Calculated properties

compound & space group & case & theory & remark & result \\
\hline
Ta5Cr4 & I4/mmm & -2% biaxial strain in the (110) plane & DFT-PBEsol & - & DOS within ~0.2 eV of EF 0.820 states/eV per atom; E(ε) − E(0) 12.19 meV per atom; half-trace of the in-plane stress tensor (compression negative) -6.745 GPa \\
AlB2-type NbB2 & P6/mmm & +2.4% biaxial strain in the (10-10) plane & DFT-HSE06 & - & DOS within ~0.2 eV of EF 0.288 states/eV per atom; average Fermi velocity 9.948 10⁵ m/s; E(ε) − E(0) 22.03 meV per atom; half-trace of the in-plane stress tensor (compression negative) 15.45 GPa \\
Ca2Zn4AlGa3 & C222 & on the lattice of Ca2Zn4AlSn3 & DFT-PBEsol & - & DOS within ~0.2 eV of EF 0.405 states/eV per atom \\
Zr2PbB & R-3m & - & HISS & - & DOS within ~0.2 eV of EF 0.224 states/eV per atom; average Fermi velocity 7.371 10⁵ m/s \\
YGaSnSi & P4/mmm & - & DFT-HSE06 & doubtful: the k-mesh, or the interpolation on it, may be too coarse & DOS within ~0.2 eV of EF 0.324 states/eV per atom \\
Sr2Cu3O5 & Cmmm & - & vdW-DF2 & - & DOS within ~0.2 eV of EF 0.315 states/eV per atom \\
Au5Al3 & P4/mmm & - & DFT-HSE06 & - & DOS within ~0.2 eV of EF 0.229 states/eV per atom \\
SnVMoS6 & P3m1 & at 3 GPa & TASK & - & DOS within ~0.2 eV of EF 0.259 states/eV per atom; spin polarisation near the Fermi level 54.79 %; largest single-site spin moment (m_max) 1.457 μB \\
Ge2SiC & R3m & - & DFT-r2SCAN & - & DOS within ~0.2 eV of EF 0.128 states/eV per atom \\
FeCo8 & I4/mmm & +2% uniaxial strain along [110], other dimensions held & DFT-HSE06 & - & DOS within ~0.2 eV of EF 0.275 states/eV per atom; spin polarisation near the Fermi level -28.91 %; largest single-site spin moment (m_max) 3.296 μB \\
Ta5Mo2 & C2/m & - & DFT (LDA) & - & DOS within ~0.2 eV of EF 0.900 states/eV per atom \\
Pt3PdIn2 & P4/mmm & - & DFT (LDA) & - & DOS within ~0.2 eV of EF 0.558 states/eV per atom \\
Pd4AgCuAl2 & R-3m & - & DFT-r2SCAN & - & DOS within ~0.2 eV of EF 0.379 states/eV per atom \\
Al5As2Sb3 & R-3m & - & DFT-r2SCAN & - & DOS within ~0.2 eV of EF 0.357 states/eV per atom \\
Ge3S4Te2 & C2/m & - & r2SCAN+D3(BJ) & - & DOS within ~0.2 eV of EF 0.183 states/eV per atom \\
FePdNi & C2/m & - & DFT-PBEsol & - & DOS within ~0.2 eV of EF 0.750 states/eV per atom; spin polarisation near the Fermi level -58.18 %; isotropic shear modulus μ (Hill approximation) 78.69 GPa; aggregate Young's modulus Y (VRH) 209.4 GPa; largest single-site spin moment (m_max) 2.873 μB; Voigt-Reuss-Hill Poisson ratio ν_VRH 0.331 \\
La3Ru2Si3 & C2/m & on the lattice of La3Ru2Ge3 & r2SCAN+D3(BJ) & - & DOS within ~0.2 eV of EF 0.391 states/eV per atom \\
W4CuAgGa2 & Pm & - & HSEsol & - & DOS within ~0.2 eV of EF 0.371 states/eV per atom \\
Pt3AgCu4 & Pmm2 & -2% uniaxial strain along [010] & DFT-HSE06 & - & DOS within ~0.2 eV of EF 0.326 states/eV per atom; E(ε) − E(0) 1.460 meV per atom; σ (uniaxial, tension positive) -1.450 GPa \\
SbGa3N2P2 & P3m1 & on the lattice of SbAl3N2P2 & DFT-PBEsol & - & DOS within ~0.2 eV of EF 0.190 states/eV per atom \\
YNiAl4Ge2 & R-3m & - & DFT-HSE06 & - & DOS within ~0.2 eV of EF 0.146 states/eV per atom \\
ZrPt3Ge2Si2 & Pm & - & DFT (LDA) & - & DOS within ~0.2 eV of EF 0.403 states/eV per atom \\
Ta5Fe4Cu & P4/mmm & on the lattice of Hf5Fe4Cu & DFT-PBEsol & - & DOS within ~0.2 eV of EF 0.833 states/eV per atom; spin polarisation near the Fermi level 47.44 %; largest single-site spin moment (m_max) 1.247 μB \\
Fe3Cu4 & R3 & +1.5% biaxial strain in the (10-10) plane & DFT-r2SCAN & - & DOS within ~0.2 eV of EF 0.673 states/eV per atom; spin polarisation near the Fermi level -58.15 %; largest single-site spin moment (m_max) 2.867 μB \\
NaAuTe2 & C2/m & +2% biaxial strain in the (001) plane, other dimensions held & WC & doubtful: it relaxed to a cell whose proportions differ from the given one's by over 8% & DOS within ~0.2 eV of EF 0.241 states/eV per atom; average Fermi velocity 7.113 10⁵ m/s; E(ε) − E(0) 5.343 meV per atom; half-trace of the in-plane stress tensor (compression negative) 1.285 GPa \\
WMoRu5Ag & Amm2 & +2.4% biaxial strain in the (001) plane & WC & doubtful: the average over energy may be far from the value at the Fermi level itself, and can even change the other way & DOS within ~0.2 eV of EF 0.851 states/eV per atom \\
Pt2PdNi3 & P3m1 & - & rMS-RPBEl & - & DOS within ~0.2 eV of EF 0.872 states/eV per atom; spin polarisation near the Fermi level -57.21 %; largest single-site spin moment (m_max) 1.067 μB \\
TaRh2Al & P4/mmm & -3% uniaxial strain along [110], other dimensions held & BEEF-vdW & - & DOS within ~0.2 eV of EF 0.505 states/eV per atom; average Fermi velocity 5.936 10⁵ m/s; E(ε) − E(0) 14.67 meV per atom; σ (uniaxial, tension positive) -10.56 GPa \\
CrB-type TaB & - & - & DFT-PBEsol & - & DOS within ~0.2 eV of EF 0.212 states/eV per atom; average Fermi velocity 6.550 10⁵ m/s \\
CrPdP & P-62m & spins parallel & rVV10 & - & DOS within ~0.2 eV of EF 0.310 states/eV per atom; spin polarisation near the Fermi level 60.78 %; largest single-site spin moment (m_max) 2.946 μB \\
ZrTiTe4 & P2/m & +1.2% biaxial strain in the (100) plane & r2SCAN+rVV10 & doubtful: the average over energy may be far from the value at the Fermi level itself, and can even change the other way & DOS within ~0.2 eV of EF 0.313 states/eV per atom \\
TaMoCo6 & P-6m2 & - & LAK & - & DOS within ~0.2 eV of EF 0.873 states/eV per atom \\